compound	space group	functional	isochoric specific heat capacity (298 K) [J/g·K]
CuV2O6	P-1	DFT (r2SCAN)	0.619
AgZn2AlS4	I-42m	DFT (r2SCAN)	0.451
YBS3	P2_1/c	DFT (r2SCAN)	0.516
GeRuTe	P2_1/c	DFT (r2SCAN)	0.233
CuAu-ordered GaSb0.5As0.5	P-4m2	r²SCAN+rVV10	0.279
BeTe	F-43m	DFT (r2SCAN)	0.303
NaP	P2_12_12_1	DFT (r2SCAN)	0.846
Ba3Al2P4	C2/c	r²SCAN+rVV10	0.347